a-SiCN:H with 39 at.% H (modeled as Si36N22C28H54), reaction Si-N + HBr → Si-Br + H-N of one molecule with one Si-N bond, at one 1.77 Å bond picked for a low transition state, with the attacked Si bonded to 1 H, 1 N and 2 C, and the leaving N to 1 H and 2 Si at angles of 114° and 121° to the bond, in the product by r2SCAN+rVV10 (remark: the glass is a bond-switching model) → Si–N distance (attacked atom to leaving atom) 4.08 angstrom, Si–Br distance (attacked atom to the molecule's Br) 2.31 angstrom, d(Br_molecule–H_transferred) 2.76 angstrom, distance between the leaving N and the transferred H 1.02 angstrom
amorphous SiOCN network in which 11% of the atoms are hydrogen (simulation cell Si40O40N18C10H14), reaction Si-N + H2 → Si-H + H-N of one molecule with one Si-N bond, at one 1.77 Å bond picked as typical, with the attacked Si bonded to 1 O, 2 N and 1 C, and the leaving N to 3 Si at angles of 107° and 122° to the bond, with the molecule beside it, before it reacts by r2SCAN+rVV10 (remark: the glass is a bond-switching model) → Si–N distance (attacked atom to leaving atom) 1.78 angstrom, distance between the attacked Si and the attacking H of the molecule 2.40 angstrom, H–H separation between the attacking and transferring atoms of the molecule 0.73 angstrom, distance between the leaving N and the transferred H 2.28 angstrom
a-SiCN:H with 21 at.% H (modeled as Si46N32C26H28), reaction Si-N + H2O → Si-OH + H-N of one molecule with one Si-N bond, at one 1.81 Å bond picked as typical, with the attacked Si bonded to 3 N and 1 C, and the leaving N to 3 Si at angles of 113° and 121° to the bond, with the molecule beside it, before it reacts by r2SCAN+rVV10 (remark: the glass is a bond-switching model; other bonds change too) → Si–N distance (attacked atom to leaving atom) 1.80 angstrom, Si–O distance (attacked atom to the molecule's O) 4.96 angstrom, d(O_molecule–H_transferred) 0.99 angstrom, distance between the leaving N and the transferred H 3.61 angstrom
amorphous-phase Si2N2O, reaction Si-N + H2O → Si-OH + H-N of one molecule with one Si-N bond, at one 1.87 Å bond picked for a low product, with the attacked Si bonded to 1 O and 3 N, and the leaving N to 3 Si at angles of 89° and 153° to the bond, in the product by r2SCAN+rVV10 (remark: a learned potential made the glass) → Si–N distance (attacked atom to leaving atom) 3.17 angstrom, Si–O distance (attacked atom to the molecule's O) 1.63 angstrom, d(O_molecule–H_transferred) 3.42 angstrom, distance between the leaving N and the transferred H 1.01 angstrom
amorphous Si3N4, reaction Si-N + H2S → Si-SH + H-N of one molecule with one Si-N bond, at one 1.78 Å bond picked for a low transition state, with the attacked Si bonded to 4 N, and the leaving N to 3 Si at angles of 108° and 112° to the bond, in the product by r2SCAN+rVV10 (remark: a learned potential made the glass; other bonds change too; the molecule splits at another bond first; the attacked bond doesn't fully break) → Si–N distance (attacked atom to leaving atom) 2.01 angstrom, Si–S distance (attacked atom to the molecule's S) 2.31 angstrom, d(S_molecule–H_transferred) 2.17 angstrom, distance between the leaving N and the transferred H 1.06 angstrom
hydrogenated silicon nitride glass (SiN:H, H atomic fraction 20%) represented by Si44N62H26, reaction Si-N + H2 → Si-H + H-N of one molecule with one Si-N bond, reactant complex, one representative bond of original length 1.8 Å between the attacked Si (bound to 4 N) and the leaving N (bound to 3 Si, at 113° and 140° to the bond) by r2SCAN+rVV10 (remark: the glass is a bond-switching model) → Si–N distance (attacked atom to leaving atom) 1.80 angstrom, distance between the attacked Si and the attacking H of the molecule 3.77 angstrom, H–H separation between the attacking and transferring atoms of the molecule 0.75 angstrom, distance between the leaving N and the transferred H 5.14 angstrom
silicon-rich hydrogenated amorphous silicon nitride (SiN:H) with 13% H (modelled as Si52N56H16), reaction Si-N + NH3 → Si-NH2 + H-N of one molecule with one Si-N bond, at one 1.75 Å bond picked for a low transition state, with the attacked Si bonded to 3 N and 1 Si, and the leaving N to 1 H and 2 Si at angles of 109° and 123° to the bond, in the product by r2SCAN+rVV10 (remark: the glass is a bond-switching model; the attacked bond doesn't fully break) → Si–N distance (attacked atom to leaving atom) 2.09 angstrom, Si–N distance (attacked atom to the molecule's N) 1.73 angstrom, d(N_molecule–H_transferred) 2.55 angstrom, distance between the leaving N and the transferred H 1.02 angstrom
amorphous Hf2Si2O5N2, reaction Si-N + NH3 → Si-NH2 + H-N of one molecule with one Si-N bond, at one 1.78 Å bond picked for a low transition state, with the attacked Si bonded to 2 O and 2 N, and the leaving N to 1 Si and 3 Hf at angles of 98°, 112° and 136° to the bond, at the transition state by r2SCAN+rVV10 (remark: a learned potential made the glass; the highest of 2 saddles; a higher saddle may lie on the way) → Si–N distance (attacked atom to leaving atom) 1.99 angstrom, Si–N distance (attacked atom to the molecule's N) 1.88 angstrom, d(N_molecule–H_transferred) 1.02 angstrom, distance between the leaving N and the transferred H 2.62 angstrom
amorphous SiBCN network in which 8% of the atoms are hydrogen (simulation cell Si28B24N54C8H10), reaction Si-N + HF → Si-F + H-N of one molecule with one Si-N bond, at one 1.8 Å bond picked for a low transition state, with the attacked Si bonded to 3 N and 1 C, and the leaving N to 3 Si at angles of 100° and 107° to the bond, with the molecule beside it, before it reacts by r2SCAN+rVV10 (remark: the glass is a bond-switching model) → Si–N distance (attacked atom to leaving atom) 1.83 angstrom, Si–F distance (attacked atom to the molecule's F) 3.55 angstrom, d(F_molecule–H_transferred) 1.01 angstrom, distance between the leaving N and the transferred H 1.53 angstrom